First-principles data

Task: estimate the r²SCAN result for the (100) facet of Nb2CN [Imm2] (8.9 Å thick film).
Answer: workfunction 4.02 eV